DFT results

- rhombohedral NbTaAgLiO₆ (space group R3, no. 146): DFT (LDA) (remark: doubtful) hole mass (harmonic mean over directions) 1.913 m_e
- Rb2Ca2SbBi (space group P4mm): AK13 (remark: doubtful) hole mass (harmonic mean over directions) 5.261 m_e
- Sb3AlNAs3 (space group Cm): DFT-r2SCAN (remark: doubtful: it relaxed to a cell whose proportions differ from the given one's by over 8%) hole mass (harmonic mean over directions) 0.545 m_e
- trigonal ordered Rb₀.₅Na₀.₅ZnAs (space group P3̄m1, no. 164): DFT-PBEsol hole mass (harmonic mean over directions) 0.080 m_e, shear modulus (Hill average) 24.91 GPa, Young's modulus (Hill average) 60.81 GPa, elastic constant C11 115.7 GPa, elastic constant C12 35.67 GPa
- orthorhombic ordered Sn₀.₅Ge₀.₂₅Si₀.₂₅O₂ (space group Cmmm, no. 65): DFT-PBEsol hole mass (harmonic mean over directions) 1.364 m_e, shear modulus (Hill average) 116.6 GPa, Young's modulus (Hill average) 298.4 GPa, Poisson's ratio (Hill average) 0.280, longitudinal speed of sound in a polycrystal 7.825 km/s
- Lu2S2Te (space group Immm): PBEsol+D3(BJ) hole mass (harmonic mean over directions) 0.301 m_e
- monoclinic Ac₄N₂Se₃ (space group C2/m, no. 12): AM05 (remark: doubtful) hole mass (harmonic mean over directions) 1.287 m_e
- orthorhombic PdRb₂F₃Br (space group Amm2, no. 38): r2SCAN+SOC (remark: doubtful) hole mass (harmonic mean over directions) 2.475 m_e
- ZrTeS4 (space group C2/m): rVV10 hole mass (harmonic mean over directions) 0.232 m_e, shear modulus (Hill average) 22.68 GPa, Young's modulus (Hill average) 56.25 GPa, Poisson's ratio (Hill average) 0.240
- CsTlZrBr6 (space group R3): DFT (LDA) hole mass (harmonic mean over directions) 1.344 m_e, highest zone-centre vibration of the computed cell 232.6 cm⁻¹
- monoclinic ordered Mg₀.₄Cd₀.₄Zn₀.₂S (space group Cm, no. 8): DFT-PBEsol hole mass (harmonic mean over directions) 0.480 m_e, shear modulus (Hill average) 20.07 GPa, Young's modulus (Hill average) 54.38 GPa, highest zone-centre vibration of the computed cell 354.7 cm⁻¹, Poisson's ratio (Hill average) 0.355, longitudinal speed of sound in a polycrystal 4.934 km/s
- Y2Tl2TeS3 (space group Cm): DFT-PBEsol hole mass (harmonic mean over directions) 0.537 m_e, shear modulus (Hill average) 24.84 GPa, Young's modulus (Hill average) 62.69 GPa, highest zone-centre vibration of the computed cell 255.3 cm⁻¹, energy of mixing from YTlTe2 and YTlS2 in the R-3m structure 15.00 meV/atom, Poisson's ratio (Hill average) 0.262
- GaScAl3N5 (space group P1): DFT-r2SCAN (remark: doubtful) hole mass (harmonic mean over directions) 2.333 m_e
- monoclinic Na₂H₂S (space group C2/c, no. 15): mTASK (remark: doubtful) hole mass (harmonic mean over directions) 3.747 m_e
- monoclinic Li₂SiS₃ (space group Cc, no. 9): DFT (LDA) (remark: doubtful) hole mass (harmonic mean over directions) 2.157 m_e
- LuHfNbO6 (space group P-31c): DFT-PBEsol (remark: doubtful: two programs disagree under PBEsol) hole mass (harmonic mean over directions) 1.181 m_e